Formula	Theory	Remark	Substitution energy (I taken from gaseous HI minus ½ H2, Mo returned to solid Mo) [eV]
I in place of one Mo atom 5.0 Å below the Si-terminated tetragonal MoSi2(112) surface	r²SCAN+rVV10 on rescaled rev-vdW-DF2 geometries	the same calculation in rev-vdW-DF2 missed its lab check on pure metals; metastable, as a structure with a displaced host atom lies lower	8.52